{"formula": "an isolated pair of neutral Ba and Pt atoms", "case": "lowest electronic state found, head-on collision, by centre-of-mass energy", "xc": "scalar-relativistic Hartree-Fock", "remark": "not checked against measurements; lacks spin-orbit coupling, which matters here", "minimum approach distance at an energy of 1 eV [angstrom]": 2.057, "minimum approach distance at an energy of 3 eV [angstrom]": 1.954, "minimum approach distance at an energy of 10 eV [angstrom]": 1.754, "minimum approach distance at an energy of 30 eV [angstrom]": 1.534, "minimum approach distance at an energy of 100 eV [angstrom]": 1.271}
{"formula": "Li + Si system (two neutral atoms in free space)", "case": "lowest electronic state found, head-on collision, by centre-of-mass energy", "xc": "scalar-relativistic CCSD(T)", "remark": "not checked against measurements", "minimum approach distance at an energy of 1000 eV [angstrom]": 0.2049, "minimum approach distance at an energy of 3000 eV [angstrom]": 0.1073}
{"formula": "an isolated pair of neutral Ca and Re atoms", "case": "lowest electronic state found, head-on collision, by centre-of-mass energy", "xc": "scalar-relativistic MP2", "remark": "not checked against measurements", "minimum approach distance at an energy of 300 eV [angstrom]": 0.845}
{"formula": "Ge + Zr system (two neutral atoms in free space)", "case": "lowest electronic state found, head-on collision, by centre-of-mass energy", "xc": "scalar-relativistic ωB97M-V", "remark": "not checked against measurements", "minimum approach distance at an energy of 1 eV [angstrom]": 1.884, "minimum approach distance at an energy of 3 eV [angstrom]": 1.792, "minimum approach distance at an energy of 10 eV [angstrom]": 1.608, "minimum approach distance at an energy of 30 eV [angstrom]": 1.377, "minimum approach distance at an energy of 100 eV [angstrom]": 1.095, "minimum approach distance at an energy of 300 eV [angstrom]": 0.842}
{"formula": "As + Cd system (two neutral atoms in free space)", "case": "lowest electronic state found, head-on collision, by centre-of-mass energy", "xc": "scalar-relativistic LDA", "remark": "not checked against measurements", "minimum approach distance at an energy of 1 eV [angstrom]": 1.983, "minimum approach distance at an energy of 3 eV [angstrom]": 1.841, "minimum approach distance at an energy of 10 eV [angstrom]": 1.620, "minimum approach distance at an energy of 30 eV [angstrom]": 1.382, "minimum approach distance at an energy of 100 eV [angstrom]": 1.119, "minimum approach distance at an energy of 300 eV [angstrom]": 0.890}
{"formula": "Nb + Ta system (two neutral atoms in free space)", "case": "lowest electronic state found, head-on collision, by centre-of-mass energy", "xc": "scalar-relativistic LDA", "remark": "not checked against measurements; lacks spin-orbit coupling, which matters here", "minimum approach distance at an energy of 1 eV [angstrom]": 1.632, "minimum approach distance at an energy of 3 eV [angstrom]": 1.592, "minimum approach distance at an energy of 10 eV [angstrom]": 1.496, "minimum approach distance at an energy of 30 eV [angstrom]": 1.350, "minimum approach distance at an energy of 100 eV [angstrom]": 1.139}
{"formula": "Ar + La system (two neutral atoms in free space)", "case": "lowest electronic state found, head-on collision, by centre-of-mass energy", "xc": "scalar-relativistic PBE0", "remark": "not checked against measurements", "minimum approach distance at an energy of 1000 eV [angstrom]": 0.598, "minimum approach distance at an energy of 3000 eV [angstrom]": 0.4092}
{"formula": "Mo + I system (two neutral atoms in free space)", "case": "lowest electronic state found, head-on collision, by centre-of-mass energy", "xc": "scalar-relativistic r2SCAN", "remark": "not checked against measurements", "minimum approach distance at an energy of 1000 eV [angstrom]": 0.710, "minimum approach distance at an energy of 3000 eV [angstrom]": 0.509}
{"formula": "Ne + Ta system (two neutral atoms in free space)", "case": "lowest electronic state found, head-on collision, by centre-of-mass energy", "xc": "scalar-relativistic CCSD(T)", "remark": "not checked against measurements; lacks spin-orbit coupling, which matters here", "minimum approach distance at an energy of 1 eV [angstrom]": 2.047, "minimum approach distance at an energy of 3 eV [angstrom]": 1.757, "minimum approach distance at an energy of 10 eV [angstrom]": 1.470, "minimum approach distance at an energy of 30 eV [angstrom]": 1.216, "minimum approach distance at an energy of 100 eV [angstrom]": 0.939, "minimum approach distance at an energy of 300 eV [angstrom]": 0.715}
{"formula": "Si + Cr system (two neutral atoms in free space)", "case": "lowest electronic state found, head-on collision, by centre-of-mass energy", "xc": "scalar-relativistic ωB97M-V", "remark": "not checked against measurements", "minimum approach distance at an energy of 1000 eV [angstrom]": 0.443, "minimum approach distance at an energy of 3000 eV [angstrom]": 0.2915}
{"formula": "Ca + W system (two neutral atoms in free space)", "case": "lowest electronic state found, head-on collision, by centre-of-mass energy", "xc": "scalar-relativistic LDA", "remark": "not checked against measurements; lacks spin-orbit coupling, which matters here", "minimum approach distance at an energy of 1 eV [angstrom]": 1.854, "minimum approach distance at an energy of 3 eV [angstrom]": 1.723, "minimum approach distance at an energy of 10 eV [angstrom]": 1.537, "minimum approach distance at an energy of 30 eV [angstrom]": 1.330, "minimum approach distance at an energy of 100 eV [angstrom]": 1.066}
{"formula": "V + Hg system (two neutral atoms in free space)", "case": "lowest electronic state found, head-on collision, by centre-of-mass energy", "xc": "scalar-relativistic PBE0", "remark": "not checked against measurements", "minimum approach distance at an energy of 1000 eV [angstrom]": 0.648, "minimum approach distance at an energy of 3000 eV [angstrom]": 0.4637}
{"formula": "Co + Pd system (two neutral atoms in free space)", "case": "lowest electronic state found, head-on collision, by centre-of-mass energy", "xc": "scalar-relativistic LDA", "remark": "not checked against measurements", "minimum approach distance at an energy of 1 eV [angstrom]": 1.653, "minimum approach distance at an energy of 3 eV [angstrom]": 1.588, "minimum approach distance at an energy of 10 eV [angstrom]": 1.450, "minimum approach distance at an energy of 30 eV [angstrom]": 1.266, "minimum approach distance at an energy of 100 eV [angstrom]": 1.030, "minimum approach distance at an energy of 300 eV [angstrom]": 0.811}
{"formula": "Mg + Mn system (two neutral atoms in free space)", "case": "lowest electronic state found, head-on collision, by centre-of-mass energy", "xc": "scalar-relativistic r2SCAN", "remark": "not checked against measurements", "minimum approach distance at an energy of 1000 eV [angstrom]": 0.4244, "minimum approach distance at an energy of 3000 eV [angstrom]": 0.277}
{"formula": "Ne + Lu system (two neutral atoms in free space)", "case": "lowest electronic state found, head-on collision, by centre-of-mass energy", "xc": "scalar-relativistic MP2", "remark": "not checked against measurements; less sure, as one determinant describes the pair poorly", "minimum approach distance at an energy of 100 eV [angstrom]": 0.932}
{"formula": "N + Cs system (two neutral atoms in free space)", "case": "lowest electronic state found, head-on collision, by centre-of-mass energy", "xc": "scalar-relativistic PBE0", "remark": "not checked against measurements", "minimum approach distance at an energy of 1000 eV [angstrom]": 0.460, "minimum approach distance at an energy of 3000 eV [angstrom]": 0.2952}
{"formula": "In + Pt system (two neutral atoms in free space)", "case": "lowest electronic state found, head-on collision, by centre-of-mass energy", "xc": "scalar-relativistic ωB97M-V", "remark": "not checked against measurements; lacks spin-orbit coupling, which matters here", "minimum approach distance at an energy of 1 eV [angstrom]": 1.947, "minimum approach distance at an energy of 3 eV [angstrom]": 1.875, "minimum approach distance at an energy of 10 eV [angstrom]": 1.722, "minimum approach distance at an energy of 30 eV [angstrom]": 1.520, "minimum approach distance at an energy of 100 eV [angstrom]": 1.255, "minimum approach distance at an energy of 300 eV [angstrom]": 1.003}
{"formula": "an isolated pair of neutral Sb and Te atoms", "case": "lowest electronic state found, head-on collision, by centre-of-mass energy", "xc": "scalar-relativistic PBE0", "remark": "not checked against measurements", "minimum approach distance at an energy of 1000 eV [angstrom]": 0.740, "minimum approach distance at an energy of 3000 eV [angstrom]": 0.532}
{"formula": "an isolated pair of neutral O and Cs atoms", "case": "lowest electronic state found, head-on collision, by centre-of-mass energy", "xc": "scalar-relativistic ωB97M-V", "remark": "not checked against measurements", "minimum approach distance at an energy of 1 eV [angstrom]": 1.576, "minimum approach distance at an energy of 3 eV [angstrom]": 1.495, "minimum approach distance at an energy of 10 eV [angstrom]": 1.342, "minimum approach distance at an energy of 30 eV [angstrom]": 1.160, "minimum approach distance at an energy of 100 eV [angstrom]": 0.934, "minimum approach distance at an energy of 300 eV [angstrom]": 0.703}
{"formula": "an isolated pair of neutral Sc and Pd atoms", "case": "lowest electronic state found, head-on collision, by centre-of-mass energy", "xc": "scalar-relativistic Hartree-Fock", "remark": "not checked against measurements", "minimum approach distance at an energy of 1000 eV [angstrom]": 0.592, "minimum approach distance at an energy of 3000 eV [angstrom]": 0.4056}
{"formula": "Se + Sb system (two neutral atoms in free space)", "case": "lowest electronic state found, head-on collision, by centre-of-mass energy", "xc": "scalar-relativistic r2SCAN", "remark": "not checked against measurements", "minimum approach distance at an energy of 1 eV [angstrom]": 1.874, "minimum approach distance at an energy of 3 eV [angstrom]": 1.806, "minimum approach distance at an energy of 10 eV [angstrom]": 1.654, "minimum approach distance at an energy of 30 eV [angstrom]": 1.442, "minimum approach distance at an energy of 100 eV [angstrom]": 1.159, "minimum approach distance at an energy of 300 eV [angstrom]": 0.913}
{"formula": "Tc + Rh system (two neutral atoms in free space)", "case": "lowest electronic state found, head-on collision, by centre-of-mass energy", "xc": "scalar-relativistic CCSD(T)", "remark": "not checked against measurements; less sure, as one determinant describes the pair poorly", "minimum approach distance at an energy of 300 eV [angstrom]": 0.909}
{"formula": "Se + Nb system (two neutral atoms in free space)", "case": "lowest electronic state found, head-on collision, by centre-of-mass energy", "xc": "scalar-relativistic ωB97M-V", "remark": "not checked against measurements", "minimum approach distance at an energy of 1000 eV [angstrom]": 0.624, "minimum approach distance at an energy of 3000 eV [angstrom]": 0.448}
{"formula": "N + Tc system (two neutral atoms in free space)", "case": "lowest electronic state found, head-on collision, by centre-of-mass energy", "xc": "scalar-relativistic ωB97M-V", "remark": "not checked against measurements", "minimum approach distance at an energy of 1 eV [angstrom]": 1.254, "minimum approach distance at an energy of 3 eV [angstrom]": 1.218, "minimum approach distance at an energy of 10 eV [angstrom]": 1.129, "minimum approach distance at an energy of 30 eV [angstrom]": 0.994, "minimum approach distance at an energy of 100 eV [angstrom]": 0.809, "minimum approach distance at an energy of 300 eV [angstrom]": 0.627}